Simulation summary

With r2SCAN meta-GGA, we obtain for Cu occupying Si sites at the (211) twin boundary of C11b MoSi2 (1 solute atom per 0.85 nm²) (remark: not checked against measurements) an E_seg at the most stable segregation site, relative to a substitutional site in bulk MoSi2 (negative if bound) of -0.71 eV.
With r2SCAN meta-GGA, we obtain for Ti substituting for Mo at the coincidence interface of tetragonal MoSi2(110) with Ta-terminated WC-type TaN(0001) (substituting for Mo 3.4 Å from the interface plane, one solute atom per 0.71 nm², matched at 4:9 surface cells, rotated by 0.1°, TaN strained by 2.8% and 2.5%) (remark: not checked against measurements; an idealized interface, with no sites tried inside the TaN) a solute segregation energy, referenced to a substitutional site in bulk MoSi2 (negative values favour segregation) of -0.30 eV.
With RPBE, we obtain for P substituting for Mo at the coincidence interface of tetragonal MoSi2(110) with Si-terminated 3C-SiC(111) (one solute atom per 0.71 nm², matched at 4:9 surface cells, rotated by 0.1°, SiC strained by -2% and -2.3%) (remark: not checked against measurements; an idealized interface, with no sites tried inside the SiC) an E_seg at the most stable segregation site, relative to a substitutional site in bulk MoSi2 (negative if bound) of -2.97 eV.
With r2SCAN meta-GGA, we obtain for Si substituting for Mo at the coincidence interface of tetragonal MoSi2(110) with β-Si3N4(0001) (substituting for Mo 2.2 Å from the interface plane, one antisite atom per 0.53 nm², matched at 3:1 surface cells, rotated by 29.9°, Si3N4 strained by 3.1% and 2.8%) (remark: not checked against measurements; an idealized interface, with no sites tried inside the Si3N4; the two sides sheared, so it depends on the coverage; the antisite atom relaxes over 1 Å off that site) a solute segregation energy, referenced to a substitutional site in bulk MoSi2 (negative values favour segregation) of -2.91 eV.